{"formula": "α-Al2O3", "sg": "R-3c", "case": "Pd_Al, charge state +1", "xc": "DFT-PBEsol", "palladium–oxygen distance for the 3 closest oxygen neighbors [Å]": 1.97, "stretching force constant between palladium and each of its 3 nearest oxygen atoms [eV/Å²]": 13.6, "Pd–O distance (4th to 6th nearest O atoms) [Å]": 1.98, "k_stretch(Pd–O) for the 4th–6th nearest O [eV/Å²]": 12.2}
{"formula": "a-Si4O5N2", "case": "one CO molecule, bottleneck in one glass cell, saddle-point geometry, ring composition 8 Si + 3 N + 5 O, center-to-nearest-atom distance 1.92 Å in the unperturbed host, shortest contact r(C···O) = 2.34 Å", "xc": "r²SCAN+rVV10", "remark": "a learned potential made the glass; for the intact gas, which may also react with the glass", "highest harmonic frequency from the guest-only partial Hessian [cm^-1]": 2150, "2nd highest harmonic normal-mode frequency of the gas species with the glass network fixed [cm^-1]": 310, "guest harm. vib. freq. (3rd highest, glass fixed) [cm^-1]": 290, "4th highest harmonic vibrational wavenumber of the guest in the rigid glass [cm^-1]": 180, "5th highest harmonic vibrational wavenumber of the guest in the rigid glass [cm^-1]": 130}
{"formula": "amorphous In-Ga-Zn-O (In:Ga:Zn = 2:1:2)", "case": "O atom (neighbours Ga at 1.82 Å (which has 4 O), Ga at 1.92 Å (5 O), Zn at 1.92 Å (4 O)), quenched sample no. 1, free of defects, convolved with a 1 eV broadening function, energies calibrated on the observed peak of ZnO", "xc": "r²SCAN with a full core hole", "remark": "not checked against measurements; a learned potential made the glass", "O K-edge σ_abs at peak 1 of 2 [Mb]": 1.14, "maximum cross-section σ_max of O K-edge absorption peak 2 of 2 [Mb]": 0.87}
{"formula": "Si dangling bond (backed by two Si and one O) with added F near the interface of La-doped HfO2/SiO2 on Si(001)", "case": "distance from interface 4 0.4 Å, within Si, underside (001) face adjoining SiO2", "xc": "HISS", "remark": "one site in one model; the site was built around H, so may be tight; a lower structure may be missing; not checked against measurements", "energy change on passivation, with atoms exchanged with F2 molecules and the Fermi level at the centre of the silicon band gap (negative if energy is released) [eV]": -5.67, "reaction energy for passivation by HF with release of 1/2 H2 (E_F at Si mid-gap, negative = exothermic) [eV]": -2.63}
{"formula": "gaseous IrF2Cl2", "case": "name: dichlorodifluoroiridium", "xc": "binary-encounter-Bethe (BEB) theory on Hartree-Fock orbitals with an ωB97M-V threshold", "remark": "not checked against measurements; its ionization threshold is unsure; Hartree-Fock's electronic state may differ from DFT's", "maximum total EI cross section [Å²]": 11.3, "electron ionization (EI) cross-section peak energy [eV]": 90}
{"formula": "rutile SnO2", "sg": "P42/mnm", "case": "Ta on Sn's site, charge +1, no free-carrier scattering, 1e20 defects/cm³, averaged over directions", "xc": "r²SCAN + T-matrix and Boltzmann transport", "remark": "this method missed its lab check on dopants that give free carriers; the defect's scattering is probably a little low", "lattice thermal conductivity reduction at 300 K [%]": 21, "300 K thermal resistivity rise due to defects [m K/kW]": 5.7}
{"formula": "single gas-phase pair of neutral Ne and Rb atoms", "case": "lowest-energy electronic solution found, vs. two non-interacting atoms", "xc": "scalar-relativistic Hartree-Fock", "remark": "not checked against measurements", "two-body interaction energy at 3 Å separation [eV]": 0.121}
{"formula": "zinc-blende GeSi", "sg": "F-43m", "case": "Y on Ge's site, in the growth that favours it most, with chemical potentials relative to the elements of -2.07 eV for Y and 0 eV for Ge", "xc": "r²SCAN with HSE06 band edges", "remark": "not converged with the cell's size; not checked against measurements", "defect formation energy of the 0 charge state for E_F at the valence band edge [eV]": 4.42, "defect formation energy of the -1 charge state for E_F at the valence band edge [eV]": 4.75, "midgap formation energy [eV]": 4.20}
{"formula": "the reactant complex of the gas-phase insertion WCl5 + SiF2 → W(SiClF2)Cl4", "case": "doublet", "xc": "r²SCAN-D4//ωB97X-D3(BJ)", "remark": "not checked against measurements; strong spin-orbit coupling is left out", "H_rel (298 K, separated reactants as zero) [kJ/mol]": -39.7}
{"formula": "HfCp2Me2 adsorbed on amorphous Si3N4 with 4.3 NH2 and 4.3 NH per nm²", "case": "coverage 0.86 per nm², intact", "xc": "r²SCAN+rVV10", "remark": "one small patch, and a learned potential made the glass; the surface is metastable, as it has a lower form", "surface distortion energy [eV]": 0.04, "deformation energy of the adsorbate [eV]": 0.02, "adsorbate-surface interaction energy relative to the deformed fragments [eV]": -0.90, "change in nonlocal dispersion energy on adsorption [eV]": -0.58}
{"formula": "amorphous In-Ga-Zn-O (In:Ga:Zn = 2:1:3)", "case": "O atom (bonded to 2 In and 1 Ga; 3.71 Å from the defect) at interstitial H (charge -1; as a hydroxyl; nearest metals Zn at 2.5 Å, Zn at 2.6 Å, In at 2.7 Å, In at 2.9 Å and Zn at 2.9 Å)", "xc": "DFT (r2SCAN)", "remark": "not checked against measurements; a learned potential made the glass; it may ionize in a larger cell; metals trap two of the electrons, and in HSE06 such forms are almost never as stable as charge +1; without the cell's charged background, about 0.2 eV higher per unit of positive charge; with the core hole its sign may differ", "initial-state O 1s core-level shift (CLS) from the mean O binding energy in the defect-free film [eV]": -0.14, "initial-state O 1s core-level shift (CLS) from the same atom's binding energy in the pristine structure [eV]": -0.19}
{"formula": "amorphous InGaZnO4 quenched at 270 K/ps", "case": "Zn atom (bonded to 5 O; 3.71 Å from the defect) at an O vacancy (charge +2; the missing O was bonded to 1 In, 1 Ga and 1 Zn; nearest metals Ga at 1.7 Å, Zn at 2.4 Å, In at 2.9 Å, Zn at 3.1 Å and In at 3.6 Å)", "xc": "DFT (r2SCAN)", "remark": "not checked against measurements; a learned potential made the glass; the structure isn't a minimum in HSE06; without the cell's charged background, about 0.2 eV higher per unit of positive charge; with the core hole its sign may differ", "initial-state Zn 1s core-level shift (CLS) from the mean Zn binding energy in the defect-free film [eV]": 0.29, "initial-state Zn 1s core-level shift (CLS) from the same atom's binding energy in the pristine structure [eV]": 0.24}